First-principles data

PdCu/SiGe(110) contact by r²SCAN => specific interfacial energy -0.80 J/m^2
largely disordered AlZn gate electrode on ZrO2, interfacial oxygen 7 nm⁻² by r²SCAN (remark: a learned potential made the glass) => work function of the separated electrode 5.002 eV
V3Pd/ZnS(110) contact by r2SCAN with HSE06 band edges (remark: this method failed its lab check) => Ec − EF at the interface 1.16 eV, EF − Ev at the interface 2.20 eV
ThNi2(0001) (P6/mmm) on Ca5P3O12F(11-20) (P63/m) by r2SCAN+rVV10 => minimum atom–atom distance between film and substrate 1.97 Å, interface dipole potential 1.53 eV
Sn(110) (I41/amd)/TeO3(0001) (R-3c) Schottky contact by r2SCAN+rVV10 with HSE06 band edges (remark: this method failed a lab check: a barrier's change between two metals on one substrate) => Ec − EF at the interface -0.30 eV, EF − Ev at the interface 3.45 eV
Si-terminated Ti3SiC2(0001)/NiAl(110) interface by r2SCAN+rVV10 => reversible work per unit area to separate the interface into two free surfaces 3.07 J/m^2, W_adh (upper limit 2 × metal surface energy) 3.07 J/m^2, equilibrium contact angle 58 deg, interface distance d_int 1.88 Å
Zn0.9375Mg0.0625S0.25Te0.75/Zn0.6875Cd0.3125S0.125Se0.625Te0.25 heterostructure on a (001) InP substrate by HSE06 with spin–orbit coupling => conduction band lineup (second layer measured from the first layer) -0.564 eV, valence band lineup (first layer measured from the second layer) 0.365 eV, calculated band gap of the first layer 1.833 eV, calculated band gap of the second layer 1.634 eV
Pd20Te7(11-20) (R-3)/Ta2O5(110) (C2/c) Schottky contact by r2SCAN+rVV10 with HSE06 band edges (remark: this method failed a lab check: a barrier's change between two metals on one substrate) => Ec − EF at the interface 1.86 eV, EF − Ev at the interface 2.83 eV